DFT results

Crystal, System, Method, Remark, Thermochemical threshold at 0 K [eV]
ionizing collision of an electron with a free SnHBr molecule producing SnBr + H⁺ + 2e, -, PBE0-D3(BJ)//ωB97X-D3(BJ), not checked against measurements, 16.04
gas-phase ion-pair formation e⁻ + ZrEt → Zr⁺ + C2H5⁻ + e⁻, -, B2GP-PLYP-D3(BJ)//ωB97X-D3(BJ), not checked against measurements; a ground state's spin is unsure; an atom's spin-orbit lowering may be too small, 9.16
gas-phase dissociative ionization e⁻ + SiH2(nPr) → SiH(nPr)⁺ + H + 2 e⁻, -, B2GP-PLYP-D3(BJ)//ωB97X-D3(BJ), not checked against measurements, 10.64
reaction GeF2(NH2)(g) + e⁻ → GeF2(g) + NH2⁻(g), -, CCSD(T)//ωB97X-D3(BJ), not checked against measurements, 0.63
the gas-phase dissociative electron attachment e⁻ + SnH3I → SnH3⁻ + I, -, ωB97M-V//ωB97X-D3(BJ), not checked against measurements, 0.83
electron-induced dipolar dissociation of gaseous MgH(NH2) into MgH⁺ and NH2⁻, -, PBE0-D3(BJ)//ωB97X-D3(BJ), not checked against measurements, 9.94
gas-phase dissociative electron attachment e⁻ + Hdmamp → (CH3)2NCHC(CH3)2OH⁻ + H, parent molecule: 1-dimethylamino-2-methyl-2-propanol, ωB97M-V//ωB97X-D3(BJ), not checked against measurements, 3.68
CoCl⁺ formation from gas-phase CoFCl (e⁻ + CoFCl → CoCl⁺ + F + 2e⁻), -, ωB97M-V//ωB97X-D3(BJ), not checked against measurements, 13.71
gas-phase ion-pair dissociation e⁻ + GeHBr2 → GeBr2⁺ + H⁻ + e⁻, -, r²SCAN-D4//ωB97X-D3(BJ), not checked against measurements, 10.28
Rh(PF3)⁺ formation from gas-phase RhCl(PF3) (e⁻ + RhCl(PF3) → Rh(PF3)⁺ + Cl + 2e⁻), -, ωB97M-V//ωB97X-D3(BJ), not checked against measurements; a ground state's spin is unsure, 10.86
reaction MoCl5(OH)(g) + e⁻ → MoCl5(g) + OH⁻(g), -, PBE0-D3(BJ)//ωB97X-D3(BJ), not checked against measurements, 0.28
AuCl⁺ + PH3 + 2e⁻ channel in electron ionization of gas-phase AuCl(PH3), -, r²SCAN-D4//ωB97X-D3(BJ), not checked against measurements, 12.87
SF2Cl⁺ formation from gas-phase SF3Cl (e⁻ + SF3Cl → SF2Cl⁺ + F + 2e⁻), -, B2GP-PLYP-D3(BJ)//ωB97X-D3(BJ), not checked against measurements, 11.78
dissociative electron capture by gaseous ZrHCl2 to give ZrHCl + Cl⁻, -, PBE0-D3(BJ)//ωB97X-D3(BJ), not checked against measurements, 1.74
B(PH3)⁺ formation from gas-phase BCl(PH3) (e⁻ + BCl(PH3) → B(PH3)⁺ + Cl + 2e⁻), -, PBE0-D3(BJ)//ωB97X-D3(BJ), not checked against measurements; a ground state's spin is unsure; the neutral has a lower form, 11.66
the gas-phase dissociative ionization e⁻ + HfF3(NMe2) → HfF3⁺ + NMe2 + 2 e⁻, -, PBE0-D3(BJ)//ωB97X-D3(BJ), not checked against measurements, 12.03